Calculated properties

1. Mg3HgTe4 [P-43m], at 4 GPa: DFT-PBEsol (remark: without LO-TO splitting) highest zone-center phonon 295 cm⁻¹